- NaNbO2 in R3m: r2SCAN net moment 0.00 μB/atom
- CsCuPrTe3 in Cmcm: r2SCAN, from the optical spectrum plasma energy of the free electrons 1.79 eV
- OTa5Ti4 in Immm, (103) face: r2SCAN surface energy 2.29 J/m2
- B2NSc2 in R-3m: r2SCAN density 3.94 g/cm³, cohesive energy 6.41 eV/atom, states at Fermi level 0.239 per eV per atom